First-principles data

Crystal; Symmetry; System; Theory; Remark; Result; expt.
Co3Sn2S2; R-3m; Al_Sn (6-fold site), substituted fraction x = 1/8; GGA-PBEsol; -; substitution energy -0.28 eV; -
C15 HfZn2; Fd-3m; -; rev-vdW-DF2; doubtful; average DOS within approximately ±0.4 eV of the Fermi level 0.916 states/eV per atom; -
SrPtSi; P213; (001) surface, 9.8 Å film; AM05; -; average DOS within approximately ±0.2 eV of the Fermi level 0.518 states/eV per atom; -
TaNbCN; Pm; -; GGA-PBEsol; -; "a-axis lattice constant 4.411 Å; unit cell dimension b 4.412 Å; c-axis lattice parameter 6.966 Å"; -
hcp Rh(10-11) surface; P6_3/mmc; film 8.2 angstroms in thickness; optB88-vdW; -; work function 5.41 eV; Rh (fcc, Fm-3m): work function 4.98 eV (298 K)
ordered Mg0.5Cd0.5SnO3; R3; -; MACE-MPA-0 (machine-learned potential); -; "aggregate shear-wave velocity VS 3.009 km s⁻¹; Debye temperature from elastic wave velocities 431.8 K"; -
ordered Hf0.75Zr0.25Se2; P-3m1; -; PBE+D3(BJ); -; average volume per atom 24.3 Å3/atom; -
Cs2Ni3Se4; Fmmm; Ni_i (q = 0), 36 atoms/cell; GGA-PBE; -; maximum atomic displacement in the host lattice 1.127 Å; -